Calculated properties

Task: estimate the DFT-r2SCAN result for F solute atom at the [001] symmetric tilt Σ5 (210) grain boundary in face-centred cubic Cu (segregation site: most compressed Cu, boundary area per solute atom = 0.86 nm²) (remark: this method missed its lab check).
Answer: segregation energy ΔE_seg from a bulk Cu substitutional site (negative if bound) -0.29 eV